Within ωB97M-V//r2SCAN+rVV10, the etch step (*Si)2(*SiH)SiF + HF(g) + NH3(g) → (*Si)2SiF2 + *SiH2 + NH3(g) (HF breaking the Si-Si dimer bond, with NH3 as the proton's relay) on Si(100)-(2×1):H with one H on each dimer atom (lateral cell area of 1.18 nm²) (remark: r2SCAN+rVV10 missed its lab check on barriers; a higher saddle may lie on the way; the saddle covers only a later part of the step; the saddle covers only part of the step) is found to have an E$_{TS}$ − E$_{products}$(ads) of 1.40 eV.

Within rev-vdW-DF2//r2SCAN+rVV10, the etch step *Hf + *OH + HF(g) → *Hf-F + H2O(g) (HF turning OH into H2O) on hydroxylated monoclinic HfO2(-111), with 2.3 terminal OH and 2.3 bridging OH per nm² (1.31 nm² cell) (remark: not checked against measurements; a barrierless path may exist; a higher saddle may lie on the way; a lower path may exist; the saddle covers only a later part of the step; the saddle covers only part of the step) is found to have an E$_{TS}$ − E$_{products}$(ads) of 0.06 eV.

Within HISS, a threefold-coordinated C atom on a top-layer Si site (three C neighbors, one dangling bond) near the polar 4H-SiC/SiO$_{2}$ interface in model 4 (0.9 Å into the 4H-SiC from interface 1, the Si face, (0001), of 4H-SiC against SiO2, total charge 0, reaction: C-H → bare C + H in a nearby bond) (remark: one path at one site in one model; the products have a lower arrangement; the same calculation in HSE06 missed its lab check) is found to have a backward barrier of 1.04 eV and a reaction energy, ΔE of 3.91 eV.

O vacancy near the amorphous Al$_{2}$O$_{3}$/amorphous InGaZn$_{4}$O$_{7}$ interface (0.2 Å into the amorphous InGaZn4O7 from interface 2, total charge +1, reaction: H in the O vacancy → the vacancy + H on a nearby anion) was studied in DFT-HSE06 (remark: one path at one site in one model; may include a change elsewhere in the stack; the end differs between HSE06 and r2SCAN; not checked against measurements), where its backward barrier equals 1.89 eV and its reaction energy, ΔE equals -0.32 eV.

a regular O atom near the interface of amorphous Al$_{2}$O$_{3}$ on bixbyite In$_{2}$O$_{3}$(001) (1.9 Å into the amorphous Al2O3 from interface 1, total charge +1, reaction: O-H → H on another O, sought towards the channel's middle) was studied in DFT-r2SCAN (remark: one path at one site in one model; the products have a lower arrangement; not checked against measurements), where its backward barrier equals 0.47 eV.

a Ge DB backed by three Ge atoms near the Ge(001)/SiO$_{2}$ interface (1.1 Å into the Ge from interface 2, total charge 0, reaction: Ge• + H2 → Ge-H + H) was studied in DFT-r2SCAN (remark: one path at one site in one model; the end was held apart, and is no minimum; a doubtful saddle; no saddle lies above both ends; not checked against measurements), where its backward barrier equals 0.00 eV.

an As dangling bond (backed by one As, one Ga and one In) near the interface of Al2O3 on As-terminated In0.5Ga0.5As(001) (1.3 Å into the In0.5Ga0.5As from interface 1, the upper As-terminated (001) face of In0.5Ga0.5As against Al2O3, total charge 0, reaction: As-H + H2O → As-OH + H2) was studied in DFT-r2SCAN (remark: one path at one site in one model; an end point may not be fully relaxed; more than one step, with one saddle converged; the path dips below its end; not checked against measurements), where its backward barrier equals 1.15 eV.

Within DFT-r2SCAN, an In dangling bond (backed by two P and one O) near the interface of Al2O3 on In-terminated InP(001) (0.4 Å into the InP from interface 2, the lower cation-terminated (001) face of InP against Al2O3, total charge 0, reaction: In-H → bare In + H in a nearby bond) (remark: one path at one site in one model; the bonds that change differ from those named; the products have a lower arrangement; not checked against measurements) is found to have a backward barrier of 0.91 eV and a reaction energy, ΔE of 0.29 eV.

Within HSE06-D3(BJ)//r2SCAN+rVV10, the etch step (*Ge)SiF3 + HF(g) → *GeH + SiF4(g) (HF breaking the last Si-Ge back bond; once the site has reacted with 2 F2) on Si$_{0.5}$Ge$_{0.5}$(100) (2×1) reconstruction with one F on each atom of the dimers (Si site with initial d(Si–F) = 1.56, 1.59, 1.59 Å and d(Si–Ge) = 2.36 Å, 1.22 nm² supercell) (remark: r2SCAN+rVV10 missed its lab check on barriers; a higher saddle may lie on the way; one random arrangement of the alloy; other bonds change too; the saddle covers only a later part of the step; the saddle covers only part of the step) is found to have an E$_{TS}$ − E$_{products}$(ads) of 2.00 eV.

Within RPBE//r2SCAN+rVV10, the etch step CHF3(g) → CF2 (near the surface, with no covalent bond to it) + F (on 1 Ti) + H (on 1 O) (CHF3 breaking its C-F bond) on clean anatase TiO$_{2}$ (001) slab (lateral cell area of 1.28 nm²) (remark: not checked against measurements; a higher saddle may lie on the way; the saddle covers only a later part of the step; the saddle covers only part of the step) is found to have a barrier height for the reverse reaction of 0.17 eV.

Within r2SCAN+rVV10, the etch step (*O)3Si(OCH3) + HF(g) + H2O(g) → (*O)2SiF(OCH3) + *OH + H2O(g) (HF breaking the Si-O back bond, with H2O as the proton's relay) on α-cristobalite SiO$_{2}$(101) surface with 4.9 single silanols/nm² (periodic slab with a lateral area of 1.63 nm²) (remark: this method missed its lab check on barriers; the product is barely a minimum) is found to have a transition-state energy relative to the adsorbed products of 0.02 eV.

V_N near the Al$_{2}$O$_{3}$/GaN(0001) interface (4.1 Å into the GaN from interface 1, the Ga face, (0001), of GaN against Al2O3, total charge +2, reaction: H in the N vacancy → the vacancy + H on a nearby anion) was studied in DFT-HSE06 (remark: one path at one site in one model; the products have a lower arrangement; not checked against measurements), where its backward barrier equals 1.03 eV and its reaction energy, ΔE equals 1.29 eV.

Within DFT-r2SCAN, regular Si–Si pair bond in the near-interface region of Si$_{4}$O$_{5}$N$_{2}$ on Si(001) (0.1 Å into the amorphous Si4O5N2 from interface 2, total charge +1, reaction: Si-H-Si → Si-Si + H on a nearby anion) (remark: one path at one site in one model; an end point may not be fully relaxed; more than one step, with one saddle converged; the products have a lower arrangement; not checked against measurements) is found to have a backward barrier of 0.88 eV.

Within rev-vdW-DF2//r2SCAN+rVV10, the reaction SiH2Cl* + H* → SiH2* + HCl(g) (elimination from an adsorbed fragment; the group's Cl leaves with the other site's H) at neighbouring atoms of two dimers in one row (Ge-SiH2Cl and Ge-H) on otherwise H-saturated Ge(001)(2×1) (2.56 nm² slab cell) (remark: not checked against measurements; the path's product lies well above the lowest) is found to have a barrier for the back reaction of the adsorbed products of 0.03 eV and an overall reaction barrier, maximum energy rise from any state to a subsequent state, including product desorption of 2.57 eV.

Within DFT-HSE06, a Si DB (Si_3 back-bonded) near SiO$_{2}$/Si$_{0.75}$Ge$_{0.25}$(001), with Si$_{0.75}$Ge$_{0.25}$ strained to Si (0.8 Å into the Si0.75Ge0.25 from interface 2, total charge +1, reaction: Si-H → bare Si + H in a nearby bond) (remark: one path at one site in one model; the products have a lower arrangement; this method missed its lab check) is found to have a backward barrier of 0.64 eV.

Within HISS, an O vacancy near the interface of amorphous HfO2 on amorphous SiO2 (1.2 Å into the amorphous HfO2 from interface 1, total charge +1, reaction: H in the O vacancy → the vacancy + H on a nearby anion) (remark: one path at one site in one model; the products have a lower arrangement; not checked against measurements) is found to have a backward barrier of 0.22 eV and a reaction energy, ΔE of 2.96 eV.

Within r2SCAN+rVV10, an O vacancy near the interface of amorphous HfO2 on amorphous InGaZn4O7 (2.7 Å into the amorphous InGaZn4O7 from interface 1, total charge 0, reaction: the O vacancy + H2 → 2 H on its cations) (remark: one path at one site in one model; may include a change elsewhere in the stack; a lower spin state wasn't relaxed; not checked against measurements) is found to have a backward barrier of 1.12 eV.

a trivalent silicon defect (neighbors: 2 Ge + 1 O) near the interface of Si-lattice-matched strained Si$_{0.75}$Ge$_{0.25}$(001) with a HfO$_{2}$-on-SiO$_{2}$ dielectric (0.4 Å into the Si0.75Ge0.25 from interface 4, the lower (001) face of Si0.75Ge0.25 against SiO2, total charge 0, reaction: Si-H + NH3 → Si-NH2 + H2) was studied in r2SCAN+rVV10 (remark: one path at one site in one model; the products have a lower arrangement; not checked against measurements), where its backward barrier equals 1.41 eV and its reaction energy, ΔE equals 1.35 eV.

The reaction In(CH3)3(g) + NH2* → NH(In(CH3)2)* + CH4(g) (exchange with a surface group; the two bonds swap partners) at a surface Al atom on otherwise uncovered (10-10) surface of AlN (H* on an N next to the site, 1.23 nm² cell) was studied in HSE06-D3(BJ)//r2SCAN+rVV10 (remark: not checked against measurements; other bonds change too; the reference surface relaxed to a lower form; the surface rearranged as it relaxed), where its barrier for the back reaction of the adsorbed products equals 1.31 eV.

an O vacancy near the interface of amorphous Al2O3 on amorphous InGa3Zn2O8 (1.1 Å into the amorphous InGa3Zn2O8 from interface 1, total charge +2, reaction: H in the O vacancy + H on a nearby anion → the vacancy + H2) was studied in DFT-r2SCAN (remark: one path at one site in one model; not checked against measurements), where its backward barrier equals 0.64 eV.

The ligand transfer O* + Hhfac → O-H* + hfac*, which hands hfac to a top Al atom (originally bonded to 3 O) on clean α-Al$_{2}$O$_{3}$(0001) surface (lateral cell area of 1.37 nm²) was studied in ωB97M-V//r2SCAN+rVV10 (remark: not checked against measurements; a barrierless path may exist; a higher saddle may lie on the way; a lower path may exist; the saddle covers only a later part of the step; the saddle covers only part of the step; the saddle may be that of another motion), where its barrier height for the reverse reaction equals 0.03 eV.

an O vacancy near the interface of SiO2 on Si(001) (0.0 Å into the Si from interface 1, total charge 0, reaction: Si-Si + HF → Si-F + H-Si) was studied in DFT-r2SCAN (remark: one path at one site in one model; an end point may not be fully relaxed; more than one step, with one saddle converged; the path dips below its end; not checked against measurements), where its backward barrier equals 1.60 eV.

Within HSE06-D3(BJ)//r2SCAN+rVV10, the ligand transfer F* + AlCl(CH3)2 → Cl* + AlF(CH3)2, which hands Cl to a top Ga atom (originally bonded to 3 F and 2 O; already with 1 Cl in place of as many F) on surface-fluorinated β-Ga$_{2}$O$_{3}$(010), 11.6 F nm⁻² (lateral cell area of 1.37 nm²) (remark: r2SCAN+rVV10 missed its lab check on barriers; a higher saddle may lie on the way; other bonds change too; the surface is metastable, as it has a lower form) is found to have an E$_{TS}$ − E$_{products}$(ads) of 0.45 eV.

regular Ga-O bond near the a-HfO$_{2}$/a-InGa$_{3}$Zn$_{2}$O$_{8}$ interface (2.2 Å into the amorphous InGa3Zn2O8 from interface 1, total charge 0, reaction: Ga-O + NH3 → Ga-NH2 + H-O) was studied in DFT-r2SCAN (remark: one path at one site in one model; more than one step, with one saddle converged; the products have a lower arrangement; not checked against measurements), where its backward barrier equals 0.02 eV.

the •Ga≡N3 defect near the interface of Si$_{3}$N$_{4}$ on polar-face Al$_{0.25}$Ga$_{0.75}$N (0.6 Å into the Al0.25Ga0.75N from interface 1, the metal face, (0001), of Al0.25Ga0.75N against Si3N4, total charge 0, reaction: Ga• + H2 → Ga-H + H) was studied in HISS (remark: one path at one site in one model; the released atom ends up bonded, not free; an end point may not be fully relaxed; more than one step, with one saddle converged; not checked against measurements), where its backward barrier equals 0.14 eV.

an O vacancy near the o-Hf$_{0.5}$Zr$_{0.5}$O$_{2}$(100)/a-SiO$_{2}$ interface (1.8 Å into the amorphous SiO2 from interface 1, total charge 0, reaction: Si-Si + H2 → Si-H + H-Si) was studied in HISS (remark: one path at one site in one model; may include a change elsewhere in the stack; the products have a lower arrangement; not checked against measurements), where its backward barrier equals 2.31 eV and its reaction energy, ΔE equals 0.19 eV.

Within HSE06-D3(BJ)//r2SCAN+rVV10, the reaction SiHCl3(g) → SiHCl2* + Cl* (dissociative adsorption) at the two atoms of one dimer (bare Si and bare Si) on otherwise hydrogen-terminated silicon (001)-(2×1) with one phosphorus atom just below the adsorption site (2.36 nm² slab cell) (remark: r2SCAN+rVV10 missed its lab check on barriers; its electronic state is in doubt) is found to have a reverse activation barrier E$_{a}$(rev) of 1.43 eV.

Within HISS, O vacancy near the amorphous HfO$_{2}$/amorphous InGaZnO$_{4}$ interface (1.5 Å into the amorphous HfO2 from interface 2, total charge 0, reaction: the O vacancy + H2 → 2 H on its cations) (remark: one path at one site in one model; not checked against measurements) is found to have a backward barrier of 1.28 eV.